Calculated properties

We ran B2GP-PLYP-D3(BJ)//ωB97X-D3(BJ) on gaseous IrOI2 (name: diiodooxoiridium) (remark: not checked against measurements; probably a little low, as the bonds to iodine come out too short) and found that its VEA is 2.34 eV.

When gaseous Cu(OH)2 (name: dihydroxocopper) is calculated with B2GP-PLYP-D3(BJ)//ωB97X-D3(BJ) (remark: not checked against measurements; the double hybrid and the other functionals disagree), the VEA is 3.14 eV, the EA_adiab is 3.30 eV and the vertical detachment energy (VDE) of the anion is 3.60 eV.

When gaseous RhI(CO)2 (name: dicarbonyliodorhodium) is calculated with ωB97M-V//ωB97X-D3(BJ) (remark: not checked against measurements; probably a little low, as the bonds to iodine come out too short), the VEA is 1.85 eV and the vertical detachment energy (VDE) of the anion is 2.82 eV.

We ran ωB97M-V//ωB97X-D3(BJ) on gaseous CoF(CO)2 (name: dicarbonylfluorocobalt) (remark: not checked against measurements; the double hybrid and the other functionals disagree; spin-contaminated) and found that its VEA is 1.13 eV.

We ran r2SCAN-D4//ωB97X-D3(BJ) on gaseous PdI (name: palladium monoiodide) (remark: not checked against measurements; includes a large, rough spin-orbit shift; probably a little low, as the bonds to iodine come out too short) and found that its VEA is 2.20 eV and its vertical detachment energy (VDE) of the anion is 2.21 eV.

When gaseous TiCl2(OH) (name: dichloro(hydroxo)titanium) is calculated with CCSD(T)//ωB97X-D3(BJ) (remark: not checked against measurements), the VEA is 0.92 eV.

When gaseous Ir(PF3) (name: (trifluorophosphine)iridium) is calculated with ωB97M-V//ωB97X-D3(BJ) (remark: not checked against measurements; unsure, as CCSD(T) disagrees; includes a large, rough spin-orbit shift), the VEA is 0.73 eV.

We ran ωB97M-V//ωB97X-D3(BJ) on gaseous Ir(C2H4)(CO) (name: carbonyl(ethylene)iridium) (remark: not checked against measurements; unsure, as CCSD(T) disagrees) and found that its VEA is 0.79 eV, its EA_adiab is 1.41 eV and its vertical detachment energy (VDE) of the anion is 1.79 eV.

We ran r2SCAN-D4//ωB97X-D3(BJ) on gaseous Co(PF3)3 (name: tris(trifluorophosphine)cobalt) (remark: not checked against measurements; the double hybrid and the other functionals disagree) and found that its VEA is 1.79 eV, its EA_adiab is 2.67 eV and its vertical detachment energy (VDE) of the anion is 3.56 eV.

When gaseous HfH3 (name: hafnium trihydride) is calculated with ωB97M-V//ωB97X-D3(BJ) (remark: not checked against measurements; spin-contaminated), the VEA is 0.34 eV.

When gaseous V(SH) (name: (sulfanyl)vanadium) is calculated with r2SCAN-D4//ωB97X-D3(BJ) (remark: not checked against measurements; not a one-electron transition, so may not be a spectrum's first strong band), the VEA is 0.68 eV and the vertical detachment energy (VDE) of the anion is 0.79 eV.

When gaseous Mo(CO)3 (name: tricarbonylmolybdenum) is calculated with CCSD(T)//ωB97X-D3(BJ) (remark: not checked against measurements), the VEA is 1.27 eV, the EA_adiab is 1.36 eV and the vertical detachment energy (VDE) of the anion is 1.35 eV.

We ran ωB97M-V//ωB97X-D3(BJ) on gaseous IrO2I2 (name: diiododioxoiridium) (remark: not checked against measurements; probably a little low, as the bonds to iodine come out too short) and found that its VEA is 3.10 eV and its vertical detachment energy (VDE) of the anion is 4.84 eV.

When gaseous NiCp(OH) (name: (cyclopentadienyl)(hydroxo)nickel) is calculated with PBE0-D3(BJ)//ωB97X-D3(BJ) (remark: not checked against measurements; the double hybrid and the other functionals disagree), the VEA is 0.55 eV, the EA_adiab is 0.97 eV and the vertical detachment energy (VDE) of the anion is 1.56 eV.

We ran PBE0-D3(BJ)//ωB97X-D3(BJ) on gaseous n-C3F7I (name: heptafluoro-1-iodopropane) (remark: not checked against measurements) and found that its VEA is 0.23 eV, its EA_adiab is 1.54 eV and its vertical detachment energy (VDE) of the anion is 2.90 eV.

We ran PBE0-D3(BJ)//ωB97X-D3(BJ) on gaseous HfOI (name: iodooxohafnium) (remark: not checked against measurements; probably a little low, as the bonds to iodine come out too short) and found that its VEA is 1.75 eV and its vertical detachment energy (VDE) of the anion is 1.93 eV.

We ran CCSD(T)//ωB97X-D3(BJ) on gaseous SiOF2 (name: difluorooxosilicon) (remark: not checked against measurements) and found that its VEA is 0.47 eV, its EA_adiab is 1.51 eV and its vertical detachment energy (VDE) of the anion is 2.72 eV.

We ran B2GP-PLYP-D3(BJ)//ωB97X-D3(BJ) on gaseous Mo(dmae) (name: (2-dimethylaminoethoxo)molybdenum) (remark: not checked against measurements; spin-contaminated) and found that its VEA is 0.12 eV.

We ran ωB97M-V//ωB97X-D3(BJ) on gaseous AlF2I (name: difluoroiodoaluminium) (remark: not checked against measurements) and found that its VEA is 0.18 eV, its EA_adiab is 1.19 eV and its vertical detachment energy (VDE) of the anion is 2.31 eV.

When gaseous Zr(NH2) (name: amidozirconium) is calculated with ωB97M-V//ωB97X-D3(BJ) (remark: not checked against measurements; a ground state's spin is unsure; not a one-electron transition, so may not be a spectrum's first strong band), the VEA is 0.33 eV.

We ran r2SCAN-D4//ωB97X-D3(BJ) on gaseous SiOBr2 (name: dibromooxosilicon) (remark: not checked against measurements) and found that its VEA is 0.67 eV, its EA_adiab is 2.12 eV and its vertical detachment energy (VDE) of the anion is 3.20 eV.

When gaseous V(OiPr)2 (name: diisopropoxovanadium) is calculated with B2GP-PLYP-D3(BJ)//ωB97X-D3(BJ) (remark: not checked against measurements; spin-contaminated), the VEA is 0.05 eV, the EA_adiab is 0.10 eV and the vertical detachment energy (VDE) of the anion is 0.12 eV.

When gaseous CoF(CO)3 (name: tricarbonylfluorocobalt) is calculated with PBE0-D3(BJ)//ωB97X-D3(BJ) (remark: not checked against measurements; the double hybrid and the other functionals disagree; a ground state's spin is unsure), the VEA is 1.02 eV.

We ran r2SCAN-D4//ωB97X-D3(BJ) on gaseous LaI3 (name: lanthanum triiodide) (remark: not checked against measurements; probably a little low, as the bonds to iodine come out too short) and found that its VEA is 1.70 eV and its vertical detachment energy (VDE) of the anion is 1.88 eV.

We ran CCSD(T)//ωB97X-D3(BJ) on gaseous Co(CO)2 (name: dicarbonylcobalt) (remark: not checked against measurements) and found that its VEA is 0.43 eV.

When gaseous CoI(CO)3 (name: tricarbonyliodocobalt) is calculated with PBE0-D3(BJ)//ωB97X-D3(BJ) (remark: not checked against measurements; the double hybrid and the other functionals disagree; a ground state's spin is unsure; probably a little low, as the bonds to iodine come out too short), the VEA is 1.53 eV.

When gaseous InMeI2 (name: diiodo(methyl)indium) is calculated with PBE0-D3(BJ)//ωB97X-D3(BJ) (remark: not checked against measurements; probably a little low, as the bonds to iodine come out too short), the VEA is 0.43 eV and the vertical detachment energy (VDE) of the anion is 2.51 eV.

We ran CCSD(T)//ωB97X-D3(BJ) on gaseous AlH2Cl (name: chlorodihydridoaluminium) (remark: not checked against measurements) and found that its VEA is 0.07 eV, its EA_adiab is 0.60 eV and its vertical detachment energy (VDE) of the anion is 1.48 eV.

We ran B2GP-PLYP-D3(BJ)//ωB97X-D3(BJ) on gaseous Co(CO) (name: carbonylcobalt) (remark: not checked against measurements) and found that its VEA is 0.76 eV, its EA_adiab is 0.81 eV and its vertical detachment energy (VDE) of the anion is 0.81 eV.

We ran PBE0-D3(BJ)//ωB97X-D3(BJ) on gaseous Cu(hfac) (name: (hexafluoroacetylacetonato)copper) (remark: not checked against measurements) and found that its VEA is 0.99 eV, its EA_adiab is 1.56 eV and its vertical detachment energy (VDE) of the anion is 1.95 eV.

We ran r2SCAN-D4//ωB97X-D3(BJ) on gaseous YI (name: yttrium monoiodide) (remark: not checked against measurements; probably a little low, as the bonds to iodine come out too short) and found that its VEA is 1.07 eV and its vertical detachment energy (VDE) of the anion is 1.27 eV.

We ran r2SCAN-D4//ωB97X-D3(BJ) on gaseous SnClI3 (name: chlorotriiodotin) (remark: not checked against measurements; probably a little low, as the bonds to iodine come out too short) and found that its VEA is 1.81 eV and its vertical detachment energy (VDE) of the anion is 3.18 eV.